Computed values

PBEsol predicts that tetragonal Ni$_5$CoFe$_5$Mn (P4mm, tetragonal) has a formation energy of -0.03 eV/atom. rVV10 predicts that monoclinic ordered Hf$_{0.8}$Zr$_{0.2}$SSe (Cm, monoclinic) has a formation energy of -1.49 eV/atom. SOGGA gives orthorhombic CoTiSr$_4$O$_8$ (Cmmm, orthorhombic) (remark: doubtful: it includes the strain energy of another functional's geometry) a formation energy of -2.62 eV/atom. r²SCAN+D3(BJ) predicts that monoclinic TaGaBaO$_5$ (C2/c, monoclinic) (remark: doubtful: it includes the strain energy of another functional's geometry) has a formation energy of -2.94 eV/atom. PET-OMat-S (machine-learned potential) predicts that rock-salt SnAs (Fm-3m) has a formation energy of -0.05 eV/atom. r2SCAN predicts that monoclinic ordered Ga$_{0.8}$Al$_{0.2}$P$_{0.8}$Sb$_{0.2}$ (Cm, monoclinic) has a formation energy of -0.46 eV/atom. r2SCAN gives tetragonal NbLuO$_4$ (I4$_1$/amd, tetragonal) (remark: doubtful: two programs disagree under PBEsol) a formation energy of -3.35 eV/atom. PET-OMat-S (machine-learned potential) predicts that TaMo2S6 (Cm) (remark: doubtful: it includes the strain energy of another functional's geometry) has a formation energy of -0.93 eV/atom.